Simulation summary

the (110) CuTeSe surface (P2_13) (8.9 Å thick) was studied in LDA, where its calculated energy band gap equals 0.0 eV. Experiment gives bulk CuTeSe (phase not stated) a band gap of 0 eV (a metal, no gap).
the (100) LaFeCN surface (P4/nmm) (3.6 Å thick) was studied in BLYP (remark: doubtful), where its near-Fermi-level density of states (DOS, window half-width ≈ 0.2 eV) equals 0.629 states/eV per atom.
Within r2SCAN, In4B4P2Sb5As (Fmm2) is found to have a near-Fermi-level density of states (DOS, window half-width ≈ 0.4 eV) of 0.084 states/eV per atom and a formation energy referenced to the P-4m2 phases of In2B2PSb3 and In2B2PAs3 of 0.114 meV per atom.
Al_Sn in Li-Nb-Os-Sn compound LiNbOsSn (F-43m) (12.5% Al substitution) was studied in PBEsol+DMFT, where its largest local d moment surviving at long times in the paramagnet equals 0.089 Bohr magnetons and its maximum instantaneous local moment of a d shell equals 1.711 Bohr magnetons.